First-principles data

Na₂HF (R3̄m, #166) was studied in r²SCAN shifted to the HSE06 gap, where its ordinary refractive index at 589 nm equals 1.52 and its refractive index nc at 589 nm equals 1.48.
Tl3Er2SbS6 (C2/m) was studied in r²SCAN+rVV10 shifted to the HSE06 gap, where its RI at 589 nm (30° from the c axis) equals 3.54, its b-axis refractive index at 589 nm equals 3.58 and its refractive index at 589 nm in a direction 13° from the a axis equals 3.64.